Computed values

Calculations on Ti2TaSiGe5 in C2 with WC (remark: doubtful: it includes the strain energy of another functional's geometry) yield an excess enthalpy over a mechanical mixture of C222 Ti₂TaGe₆ and C222 Ti₂TaSi₆ of 7.051 meV atom⁻¹.